When Nb<sub>4</sub>Ta<sub>3</sub>B<sub>2</sub>C<sub>6</sub> (P-3m1) is calculated with DFT (r2SCAN), the cell volume per atom is 11 Å³ per atom.
We ran DFT (r2SCAN) on the hafnium nickel sulfide Hf<sub>2</sub>NiS (P6<sub>3</sub>/mmc) and found that its density ρ is 10.53 g cm⁻³, its signed distance to the hull of all other phases (positive above) is 173 meV atom⁻¹, its E<sub>coh</sub> per atom is 6.00 eV atom⁻¹ and its electronic density of states at the Fermi level N(E<sub>F</sub>) is 0.61 per eV per atom.